{"compound": "Co5Pt4Ni", "space_group": "Pmmm", "method": "DFT-PBEsol", "bulk modulus [GPa]": 248}